Simulation summary

Compound & Symmetry & Method & Result \\
\hline
Ge$_{2}$WO$_{5}$ & P1 & r2SCAN meta-GGA & calculated density 5.69 g/cc; energy above the convex hull of competing phases 78 meV per atom; cohesive energy 5.51 eV/atom \\
HfNb$_{2}$O$_{5}$ & P$\bar{1}$ & r2SCAN meta-GGA & calculated density 6.57 g/cc; energy above the convex hull of competing phases 86 meV per atom; cohesive energy 7.14 eV/atom \\
ZrV2O6 & Pbca & r2SCAN+U+rVV10 & calculated density 4.10 g/cc; energy above the convex hull of competing phases 31 meV per atom \\
RhTaMoO$_{7}$ & P2$_{1}$/c & r2SCAN+rVV10 & calculated density 7.26 g/cc; energy above the convex hull of competing phases 18 meV per atom; cohesive energy 6.17 eV/atom \\
Sn$_{5}$Si & Pm & r2SCAN meta-GGA & calculated density 5.22 g/cc; energy above the convex hull of competing phases 55 meV per atom; cohesive energy 3.44 eV/atom; density of states at the Fermi energy 0.00 per eV per atom \\
Zr5B4 & R-3m & r2SCAN meta-GGA & calculated density 6.26 g/cc; energy above the convex hull of competing phases 22 meV per atom; cohesive energy 6.60 eV/atom; density of states at the Fermi energy 0.42 per eV per atom \\
LaBiZnO4 & Pca21 & r2SCAN+rVV10 & calculated density 7.52 g/cc; energy above the convex hull of competing phases 57 meV per atom; cohesive energy 5.10 eV/atom \\
Gd$_{3}$Ni$_{2}$Pb & P2$_{1}$/m & r2SCAN meta-GGA & calculated density 9.19 g/cc; energy above the convex hull of competing phases 40 meV per atom; cohesive energy 4.48 eV/atom; density of states at the Fermi energy 0.66 per eV per atom \\
BaY$_{2}$TiO$_{6}$ & Cmc2$_{1}$ & r2SCAN meta-GGA & calculated density 4.88 g/cc; energy above the convex hull of competing phases 112 meV per atom; cohesive energy 6.73 eV/atom \\
TaCrRu$_{2}$ & Fm$\bar{3}$m & r2SCAN meta-GGA & calculated density 12.26 g/cc; energy above the convex hull of competing phases 61 meV per atom; cohesive energy 6.21 eV/atom; density of states at the Fermi energy 1.04 per eV per atom \\
CoPt2IrTe6 & R3m & r2SCAN+rVV10 & calculated density 9.96 g/cc; energy above the convex hull of competing phases 151 meV per atom; cohesive energy 4.21 eV/atom; density of states at the Fermi energy 0.35 per eV per atom \\
Cs$_{2}$Ag$_{2}$CdAs$_{2}$ & C2/m & r2SCAN+rVV10 & calculated density 4.60 g/cc; energy above the convex hull of competing phases 85 meV per atom; cohesive energy 2.53 eV/atom \\